Computed values

compound & space group & theory & remark & energy of mixing from PtNb2S4Se2 and PtTa2S4Se2 in the C2/m structure [meV/atom] \\
\hline
monoclinic PtTaNbS₄Se₂ & Cm, monoclinic & optB86b-vdW & doubtful: it includes the strain energy of another functional's geometry & -0.247 \\